{"compound": "α-iron", "method": "GGA-PBEsol", "density of electronic states g(E) within roughly 0.4 eV on either side of the Fermi level [states/eV per atom]": 0.935, "spin polarization near the Fermi level [%]": 35.52, "Voigt–Reuss–Hill shear modulus [GPa]": 106.7, "Hill-averaged Young's modulus [GPa]": 276.6, "C11 [GPa]": 331.6, "C12 [GPa]": 173.1, "measured": "shear modulus = 80.26 GPa (298 K), Young's modulus = 200 GPa (bcc, average), C11 = 233 GPa (α, single crystal), C12 = 136 GPa (bcc, single crystal, 300 K, adiabatic)"}
{"compound": "Zn11Ir2", "space_group": "I-43m", "system": "Fe substitutional on Ir, substitution level 1/4", "method": "GGA-PBEsol", "density of electronic states g(E) within roughly 0.4 eV on either side of the Fermi level [states/eV per atom]": 0.340, "spin polarization near the Fermi level [%]": -23.49, "net μ_spin per cell [μ_B]": 2.123, "largest single-site spin moment (m_max) [μ_B]": 1.882}
{"compound": "W4Ge3Si5", "space_group": "Amm2", "method": "rSCAN", "density of electronic states g(E) within roughly 0.4 eV on either side of the Fermi level [states/eV per atom]": 0.133}
{"compound": "CaZn2Sb2", "space_group": "P-3m1", "system": "In substituting for Zn, 1 in 12", "method": "r²SCAN", "density of electronic states g(E) within roughly 0.4 eV on either side of the Fermi level [states/eV per atom]": 0.118}
{"compound": "Ge2Si7C", "space_group": "Cm", "method": "GFN1-xTB (tight binding)", "density of electronic states g(E) within roughly 0.4 eV on either side of the Fermi level [states/eV per atom]": 0.065}
{"compound": "Al9Nb3Ti4", "space_group": "P4/mmm", "system": "vanadium substitutional on Ti (site 3 of 3), substitution level 1/8", "method": "r²SCAN", "density of electronic states g(E) within roughly 0.4 eV on either side of the Fermi level [states/eV per atom]": 0.600}
{"compound": "TiN (titanium nitride)", "space_group": "I4/mmm", "method": "GGA-PBEsol", "density of electronic states g(E) within roughly 0.4 eV on either side of the Fermi level [states/eV per atom]": 0.404, "polarization-averaged intraband plasma energy [eV]": 7.910, "in-plane Drude plasma frequency [eV]": 7.897, "Drude ħω_p (c-axis component) [eV]": 7.935, "mean ρ_0 × λ over crystal directions [10⁻¹⁶ Ω m²]": 5.926, "ρλ perpendicular to the c-axis [10⁻¹⁶ Ω m²]": 5.936, "measured": "TiN (Fm-3m): plasma energy = 7 eV"}
{"compound": "Re2C", "space_group": "P63/mmc", "system": "N substitutional on C, substitution level 1/8", "method": "GGA-PBE", "density of electronic states g(E) within roughly 0.4 eV on either side of the Fermi level [states/eV per atom]": 0.261}
{"compound": "MoH", "space_group": "P42/mmc", "system": "F substitutional on H, x_F = 12.5%", "method": "GGA-PBEsol", "density of electronic states g(E) within roughly 0.4 eV on either side of the Fermi level [states/eV per atom]": 0.470}
{"compound": "AlTa", "space_group": "R-3m", "system": "neutral vacancy on the Ta sublattice, calculated in a cell of 32 atoms", "method": "revPBE", "density of electronic states g(E) within roughly 0.4 eV on either side of the Fermi level [states/eV per atom]": 0.686}
{"compound": "WHfO4", "space_group": "P-1", "system": "Nb substitutional on W, x_Nb = 16.7%", "method": "GGA-PBE", "density of electronic states g(E) within roughly 0.4 eV on either side of the Fermi level [states/eV per atom]": 0.474}
{"compound": "filled skutterudite Fe4SrSb12", "method": "AM05", "remark": "doubtful", "density of electronic states g(E) within roughly 0.4 eV on either side of the Fermi level [states/eV per atom]": 0.541, "spin polarization near the Fermi level [%]": -60.05}